Cu₄ZnRh (F4̄3m) (same cell size and shape as RhAuCu₄) was studied in HSE06, where its calculated band gap equals 0.00 eV.